{"compound": "underdense amorphous InGaZnO₄ of density 5.53 g/cm³", "system": "In atom (bonded to 5 O at 2.03 to 2.25 Å), melt-quench model no. 6, without defects", "method": "r²SCAN", "remark": "such values missed their lab check, which had only other elements; a learned potential made the glass", "¹¹⁵In NQCC (C_Q) [MHz]": -227, "electric field gradient asymmetry parameter": 0.64}